Computed values

We ran r²SCAN on La2CoSn (R3m) and found that its density of states within about 0.2 eV of the Fermi level is 0.899 states/eV per atom and its mean Fermi velocity is 2.344 10⁵ m/s. When Ba1 Nb1 O6 Sr1 Ti1 (No. 216) (on the lattice of BaSrZrNbO6) is calculated with r²SCAN, the density of states within about 0.2 eV of the Fermi level is 0.250 states/eV per atom. We ran HSE on Ca3 Os1 Sc2 (No. 123) and found that its density of states within about 0.2 eV of the Fermi level is 0.660 states/eV per atom. When epsilon-Cu3Sn (No. 59) is calculated with r2SCAN-L, the density of states within about 0.2 eV of the Fermi level is 0.266 states/eV per atom. When Hg1 Sn1 Yb1 (No. 186) (-1% biaxial strain in the (0001) plane) is calculated with r2SCAN+SOC (remark: doubtful), the density of states within about 0.2 eV of the Fermi level is 2.463 states/eV per atom. We ran LDA on Ge1 Mo1 O2 (No. 166) (-1% uniaxial strain along [11-20]) (remark: doubtful) and found that its density of states within about 0.2 eV of the Fermi level is 0.336 states/eV per atom. We ran LDA on Nb2Pt (I4/mcm) and found that its density of states within about 0.2 eV of the Fermi level is 0.982 states/eV per atom. When S1 Sc2 Se1 (No. 194) is calculated with r²SCAN, the density of states within about 0.2 eV of the Fermi level is 0.374 states/eV per atom and the energy relative to the R3m structure is -38.48 meV/atom. We ran LDA on B2 W1 (No. 166) and found that its density of states within about 0.2 eV of the Fermi level is 0.120 states/eV per atom. When Cu1 O3 Ru1 (No. 47) is calculated with HSE, the density of states within about 0.2 eV of the Fermi level is 0.167 states/eV per atom. When Ba1 Pt1 Te6 (No. 2) is calculated with GGA-PBEsol (remark: doubtful: this method may have relaxed the cell to another structure than the given one), the density of states within about 0.2 eV of the Fermi level is 0.415 states/eV per atom. When Co1 La1 Sr1 (No. 63) is calculated with LDA, the density of states within about 0.2 eV of the Fermi level is 0.869 states/eV per atom. We ran r2SCAN-L on Ge3 Sn1 Ta4 (No. 6) and found that its density of states within about 0.2 eV of the Fermi level is 0.553 states/eV per atom. We ran GGA-PBEsol on Nb1 Pt2 Ru1 (No. 123) and found that its density of states within about 0.2 eV of the Fermi level is 0.615 states/eV per atom, its mean Fermi velocity is 4.002 10⁵ m/s, its shear modulus (Hill average) is 157.7 GPa, its Young's modulus (Hill average) is 401.5 GPa, its elastic constant C11 is 449.6 GPa and its elastic constant C12 is 223.0 GPa. We ran LDA on MoPd3Zn2 (P4/mmm) and found that its density of states within about 0.2 eV of the Fermi level is 0.501 states/eV per atom. We ran vdW-DF3-opt2 on Au1 C2 Nb4 Zn1 (No. 187) (on the lattice of Nb4AuAlC2) and found that its density of states within about 0.2 eV of the Fermi level is 0.517 states/eV per atom. We ran vdW-DF on Co1 Fe1 Si1 Ti1 (No. 216) (+0.75% biaxial strain in the (001) plane) and found that its density of states within about 0.2 eV of the Fermi level is 0.493 states/eV per atom, its mean Fermi velocity is 2.181 10⁵ m/s, its spin polarisation near the Fermi level is 98.70 % and its largest spin moment on one atom is 0.596 μB. We ran HSE on Ba1 Lu1 Te2 (No. 123) and found that its density of states within about 0.2 eV of the Fermi level is 0.431 states/eV per atom and its mean Fermi velocity is 6.633 10⁵ m/s. We ran r2SCAN+SOC on V2GaC (P63/mmc) (+3.6% uniaxial strain along [11-20], other dimensions held) and found that its density of states within about 0.2 eV of the Fermi level is 0.585 states/eV per atom, its energy relative to the unstrained cell is 15.51 meV/atom and its uniaxial stress, positive in tension is 11.33 GPa. When Al6 Mo1 Nb1 (No. 65) is calculated with LAK, the density of states within about 0.2 eV of the Fermi level is 0.357 states/eV per atom. We ran rev-vdW-DF2 on AlB3P2As2 (P3m1) and found that its density of states within about 0.2 eV of the Fermi level is 0.184 states/eV per atom. When Al4 As3 In1 N2 (No. 119) is calculated with rVV10, the density of states within about 0.2 eV of the Fermi level is 0.127 states/eV per atom. When N2 Sc3 (No. 164) is calculated with LDA, the density of states within about 0.2 eV of the Fermi level is 0.299 states/eV per atom. We ran GGA-PBEsol on ε-Mn4N (+1.5% uniaxial strain along [001], other dimensions held) (remark: doubtful) and found that its density of states within about 0.2 eV of the Fermi level is 0.910 states/eV per atom, its spin polarisation near the Fermi level is 62.53 %, its largest spin moment on one atom is 3.103 μB, its energy relative to the unstrained cell is 2.224 meV/atom and its uniaxial stress, positive in tension is 5.518 GPa. Measurements on unstrained Mn4N (antiperovskite, Pm-3m) find an ordered moment of 3.53 μB (powder, for Mn, 300 K, corner site Mn(I), neutron diffraction).